DFT results

According to HSE06-D3(BJ)//r²SCAN+rVV10, tetrakis(dimethylamido)hafnium adsorbed on amorphous HfO₂ surface bearing 6.7 OH groups per nm² (1.19 nm² supercell) (remark: not checked against measurements; includes a rearrangement of the surface; one patch of a glass that a learned potential made) has an E_ads of the molecule (negative = bound) of -2.09 eV.
According to rev-vdW-DF2, SiI₃N(C(CH₃)(NCH₃))(CH₃) on Si-terminated CoSi₂(111) (remark: this method missed its lab check; a lower, chelated state may have been missed) has an adsorption energy, with more negative values meaning stronger binding of -0.73 eV and a formation energy referenced to gas-phase CH₄, NH₃, SiH₄, HI and H₂ of 1.10 eV.
At the r²SCAN+rVV10 level, Si₀.₅Ge₀.₅(100)-(2×1) with H-capped dimers (one H per dimer atom) and adsorbed COS (undissociated, 0.82 molecules/nm²) (remark: one random arrangement of the alloy) shows a net QTAIM charge of the adsorbate of -0.02 e and a ΔE_vac on adsorption of 0.06 eV.
At the r²SCAN level, W on In's site in InGaZnO4 (P2/m) (Ga and Zn ordered in rows, charge +3, on the In site with 6 O at 2.15 to 2.21 Å, atom: In with 7 O at 2.09 to 2.55 Å, 3.4 Å from the defect) shows a ground-state Bader charge of In of 1.94 e and an In Bader charge variation ΔQ with respect to the perfect lattice of 0.00 e.
According to r²SCAN+rVV10, wurtzite Al0.67Sc0.33N with Zn on 6.25% of the cation sites and compensating vacancies on 2.08% of the N sites (stress-free, one quasi-random Al29Sc16Zn3N47 cell) has a cell volume divided by the number of cation sites of 23.26 Å3, a c/a of 1.528 and a mean wurtzite u value of 0.3970.
According to ωB97X-D3(BJ), the ligand-exchange pathway from MoO₂Br₂ + Zn(C₂H₅)₂ to MoO₂(C₂H₅)Br + Zn(C₂H₅)Br in the gas phase has a length of the newly formed Mo–C bond in the first product of 2.09 Å, a Mayer bond index for the Mo-C bond formed in the first product of 1.03, a Hirshfeld charge of Mo in the first product of 0.85 e, a r_Zn–Br (new bond in product 2) of 2.24 Å, a Mayer bond order of the second product's new zinc–bromine bond of 1.04 and a Hirshfeld charge at the Zn center of the second product of 0.48 e.
According to RPBE//rev-vdW-DF2, the step in which adsorbed BH₃ and adsorbed F react to give adsorbed BH₂ and adsorbed HF on Mo(110) (remark: not checked against measurements) has a surface reaction energy ΔE, each adsorbate in its own cell of 1.27 eV.
At the r²SCAN+rVV10 level, the reaction Ru(chd)(CO)3 → C9H7O3Ru* + H* (by C-H scission; Ru(chd)(CO)3 = tricarbonyl(1,3-cyclohexadiene)ruthenium) on native oxide of molybdenum, modeled as amorphous MoO₃ with 4.1 OH per nm² (1.46 nm² supercell) (remark: one patch of a glass that a learned potential made) shows an interatomic distance across the newly formed H–O bond in the relaxed product of 1.00 Å and an interatomic distance across the newly formed C–O bond in the relaxed product of 1.56 Å.
At the r²SCAN+rVV10 level, dichlorodimethylsilane adsorbed on bare Ru(0001) (1.01 nm² cell) shows a Δμ per cell on adsorption (positive for positive end outward) of 0.91 e Å, a ΔΦ_ads of -1.66 eV, a ΔZPE for adsorption of -0.01 eV and a harmonic-limit adsorption entropy at 250 °C, 1 bar of -157 J/(mol K).
According to HSE06 on r²SCAN geometries, Ti on Si's site at the Frank partial of interstitial type in Si (Fd-3m) (Burgers vector 1/3⟨111⟩, line along ⟨110⟩, fault plane (111), core structure: 5/7 ring, with every atom fourfold, one defect per 15.4 Å of line) (remark: the same calculation in r2SCAN missed its lab check) has an E_b to the dislocation (q = 0, E_b > 0 attractive) of 1.84 eV.
According to rev-vdW-DF2, the reaction HCN* → CH* + N* on Cu(111) has a C-N bond length in the transition state (breaking bond) of 2.20 Å, a ν‡ (magnitude of the imaginary frequency, fixed slab) of 184 cm^-1, a net charge on the adsorbate at the saddle point (Bader partitioning) of -1.20 e and a ZPE correction to the forward barrier of -0.05 eV.
At the PBEsol level, a stack of amorphous Al2O3 between W(110) electrodes (interface 2) (remark: one small model of the interface; the same calculation in HSE06 failed its lab check) shows an electron barrier height Φ_B,n at the electrode/oxide interface of 0.73 eV.
According to rev-vdW-DF2, the reaction Al(CH3CH(CH2)CH3)3* → Al(CH3CH(CH2)CH3)2* + CH3CH(CH2)CH3* on Al-terminated γ-TiAl(110) (remark: this method puts whole depositions too far uphill) has a surface reaction energy ΔE, each adsorbate in its own cell of -0.36 eV.
According to r²SCAN+rVV10, one Ir atom on free-standing pristine monolayer h-BN, at 4% biaxial tension (where it lands, in a periodic sheet of 72 atoms) has a HOMO level, with the atom-side vacuum level as zero of -5.09 eV and a lowest unoccupied eigenvalue aligned to the electrostatic vacuum potential on the atom's side of -4.02 eV.
According to ωB97M-V/SMD//B3LYP-D4 with no outer waters, the aqueous conversion of [B(C2O4)(OH)(H2O)] (tetrahedral, singlet, ligand bound by 2 carboxyl O) to [B(C2HO4)(OH)2] (trigonal planar, singlet, ligand bound by 1 carboxyl O, protonated at carboxyl O) (balanced by liquid water; ligand, in any protonation state: oxalate) (remark: not checked against measurements) has a standard ΔG at 25 °C of 11.2 kJ/mol.
According to r²SCAN+rVV10, a surface N atom (bonded to H and 2 Si; 0.3 Å below the adsorbate-free surface's top heavy atom) beside reacted MeOH (split into CH3O (on Si) and H (on N)) on bare β-Si3N4(0001) (coverage 0.67 per nm²) (remark: the surface is metastable, as it has a lower form; other products may be lower) has a bond length d(N-H) of 1.01 Å and a bond length d(N-Si) of 1.71 Å.
According to HSE06 on r²SCAN geometries, a Ga atom (bonded to 4 O; to 5 O without the defect; 2.36 Å from the defect) at an O vacancy (charge +2; the missing O was bonded to 2 In, 1 Ga and 1 Zn; nearest metals Zn at 2.2 Å, Ga at 2.4 Å, In at 2.4 Å, In at 2.6 Å and Zn at 3.5 Å) in amorphous indium gallium zinc oxide with an atomic ratio of In:Ga:Zn = 2:1:1 (remark: such values missed their lab check; a learned potential made the glass) has a quadrupole interaction constant C_Q of the ⁷¹Ga nucleus of 19.6 MHz.
According to r²SCAN, a Zn atom (neighbours O at 2.02, 2.10, 2.15 and 2.27 Å; H at 1.69 Å; nearest metal In at 3.01 Å; 1.69 Å from the defect) at an O vacancy holding two H (charge 0; as two H on metals; the missing O was bonded to 1 In and 3 Zn; nearest metals Zn at 1.8 Å, In at 2.1 Å, Zn at 2.1 Å, Zn at 2.6 Å and Zn at 3.5 Å) in amorphous indium gallium zinc oxide with an atomic ratio of In:Ga:Zn = 1:1:2 (remark: not checked against measurements; a learned potential made the glass; with the core hole its sign may differ) has a ΔE_B(Zn 1s, initial state) with respect to the pristine-film Zn average of 0.45 eV and a defect-induced initial-state shift in the Zn 1s binding energy of the same atom of 0.38 eV.
According to transition-state theory on r²SCAN+rVV10, the reaction [C5H7O2]* + Hf(NMe2)4 → NMe2* + [C5H7O2]Hf(NMe2)3* (Hf(NMe2)4 = tetrakis(dimethylamido)hafnium) at a full inhibitor layer of acetylacetone (enol) (bound by Hacac + OH* → C5H7O2* + H2O; 2.8 per nm²) on Cu₂O(100) with a bridging OH density of 5.6 nm⁻², as a model of the native oxide on Cu (supercell area 1.43 nm², p_gas = 10 Pa) (remark: not checked against measurements; a surface atom is drawn up, over an unknown barrier; from a constrained structure, not a true saddle; in the adsorbed product the ligand only bridges to the surface; the product can fall back, so it assumes a further step that takes 1 s; with estimated vibrations) has a log10 of the site-normalized net reaction rate in s⁻¹ at 150 °C, with competing channels neglected of -21.7, a log10 of the site-normalized net reaction rate in s⁻¹ at 250 °C, with competing channels neglected of -19.2 and a log10 of the site-normalized net reaction rate in s⁻¹ at 350 °C, with competing channels neglected of -19.0.
According to PBE0-D3(BJ)/SMD//B3LYP-D4 with 12 explicit outer waters, the reaction of [HfF₃(OH)(H₂O)₂] with HF in water to give [HfF₄(H₂O)₂] and H₂O (remark: not checked against measurements, and ωB97M-V/SMD's mean absolute error on binding constants is 1.8 log units) has a base-10 logarithm of the equilibrium constant at 25 °C of 4.3.
According to LAK on r²SCAN geometries, an In atom (bonded to 6 O at 2.11 to 2.35 Å) in amorphous In-Ga-Zn oxide (In:Ga:Zn = 1:2:1) (defect-free, quenched sample 1) (remark: such values missed their lab check, which had only other elements; a learned potential made the glass) has a ¹¹⁵In quadrupole coupling C_Q (eQV_zz/h) of 204 MHz.
At the transition-state theory on rev-vdW-DF2//r²SCAN+rVV10 level, RuO4 adsorbed on a full inhibitor layer of pivalic acid (bound by tBuCOOH + OH* → C5H9O2* + H2O; 0.7 per nm²) on methylated a-SiO₂ slab modeling SiOCH, bearing 2.8 Si-CH₃ groups and 1.4 OH groups per nm² (supercell area 1.45 nm², p_gas = 10 Pa) (remark: not checked against measurements; one patch of a glass that a learned potential made; the slab may have a lower form; with estimated vibrations) shows a log10(equilibrium coverage) of the molecularly adsorbed species at 250 °C, as a fraction of sites and with reactions neglected of -7.8.
At the r²SCAN+rVV10 level, adsorbed HfCl₄ on β-Ga₂O₃(010) after fluorination to 2.9 terminal plus 8.7 bridging F per nm² (undissociated, 0.73 molecules/nm²) (remark: not checked against measurements; the surface is metastable, as it has a lower form; at best metastable, as a reacted form is lower in r2SCAN+rVV10; a bond of the surface opens) shows an E_ad (negative values indicate attraction to the surface) of -2.27 eV.
According to PBEsol on HSE06 geometries, a C–N defect pair (C_O–N_O) in α-aluminium oxide (charge 0, spin 1/2, about C1 symmetry, nucleus: Al with 5 O at 1.84 to 2.01 Å and 1 N at 1.92 Å, 2.81 Å from the atom with the most spin) has a spin density integrated over the atom's Voronoi cell of 0.020 electrons.
According to ωB97M-V//r²SCAN+rVV10, N₂O on hydroxylated h-La₂O₃(0001) (10.0 OH/nm²) (undissociated, 0.83 molecules/nm²) (remark: not checked against measurements; one of several forms of this termination; the surface is metastable, as it has a lower form) has an E_ad (negative values indicate attraction to the surface) of -0.33 eV.
According to PBEsol on r²SCAN+rVV10 geometries, wurtzite Al₀.₆₇Sc₀.₃₃N(0001) sandwiched between short-circuited Ru(0001) electrodes (monodomain film with 6 cation planes and abrupt contacts, chemically ordered with the minority cation in zigzag chains, lattice mismatch taken up by straining the hcp Ru) (remark: the same calculation in HSE06 missed its lab check; the film is so thin that its interfaces distort its middle) has an electron Schottky barrier height with polarization pointing away from the interface of 0.99 eV, an electron SBH at the interface on the head side of the polarization vector of 1.48 eV, a p-type Schottky barrier with polarisation pointing away from the interface of 1.76 eV and a hole barrier height for polarization directed toward the interface of 1.27 eV.
At the transition-state theory on optB88-vdW//r²SCAN+rVV10 level, aniline adsorbed on bare tetragonal W2N(001), of the β-Mo2N type (1.46 nm² supercell) (remark: not checked against measurements; its electronic state is in doubt; the slab has a lower form) shows an activation energy of non-dissociative desorption at 250 °C (Arrhenius) of 2.97 eV, a log10 of the molecular desorption rate constant in s⁻¹ at 150 °C of -16.3, a log10 of the molecular desorption rate constant in s⁻¹ at 250 °C of -9.5, a log10 of the molecular desorption rate constant in s⁻¹ at 350 °C of -5.0 and a log10 of the molecular desorption rate constant in s⁻¹ at 450 °C of -1.7.
At the r²SCAN level, the Σ5 (001) twist grain boundary in CsCl-type RuAl (remark: a lower structure may exist) shows a largest interstitial void radius, measured to the nearest nucleus of 2.31 Å.
According to LDA on r²SCAN+rVV10 geometries, a short-circuited TiN(111)/Hf₀.₅Zr₀.₅O₂(001)/TiN(111) capacitor with a polar Pca2_1 film and Ti-terminated electrodes (8 cation planes thick, ordered alloy, rock-salt TiN strained to fit the film, abrupt single-domain model, polarization counted from cubic fluorite, polarized from bottom to top, with one O moved from the film's outermost layer into the electrode at the bottom interface, one per 79 Å², neutral cell) (remark: not checked against measurements; an electrode reconstructed; the vacancy moved or changed its form; the defect is spread over several sites; an unfinished lab check has two electrodes in the wrong order; the film became distorted at an interface) has an energy to remove that O from the film and insert it into the electrode of 0.43 eV.
According to DD-RSH-CAM, a Br substitutional (Br_Ge) in diamond-cubic germanium (remark: an unsure finite-size correction; not converged with the cell's size; spin-orbit coupling matters here, and is left out; a charge may not be stable; this method missed its lab check) has a charge-state transition level (0/-) referenced to the VBM of 0.51 eV and a charge-state transition level (0/-) under the CBM of 0.20 eV.
At the scalar-relativistic ωB97M-V level, a pair of neutral Sb and Pb atoms in vacuum (lowest state found, referenced to the free atoms) (remark: not checked against measurements) shows an interaction energy ΔE_int at 0.9 Å of 578.3 eV, an interaction energy ΔE_int at 1 Å of 367.2 eV and an interaction energy ΔE_int at 1.1 Å of 234.3 eV.
At the transition-state theory with Eckart tunneling on r²SCAN-D4//ωB97X-D3(BJ) level, the gas-phase abstraction Pt(MeCp)(CH3)3 + CH3 → Pt(MeCp)(CH2)(CH3)2 + CH4 (remark: not checked against measurements) shows a log10 rate constant (cm3 molecule-1 s-1, 100 °C, high-P limit) of -17.3, a log10 rate constant (cm3 molecule-1 s-1, 200 °C, high-P limit) of -16.7, a log10 rate constant (cm3 molecule-1 s-1, 300 °C, high-P limit) of -16.2 and a log10 rate constant (cm3 molecule-1 s-1, 400 °C, high-P limit) of -15.8.